DFT results

r2SCAN+U predicts that the trigonal Cr2Ge2Ni2O9 (0001) surface (space group #165) has an ionization potential (IP) of 5.92 eV. DFT-r2SCAN predicts that the orthorhombic Ga2Ge2S7 (110) surface (space group #36) has an ionization potential (IP) of 6.54 eV.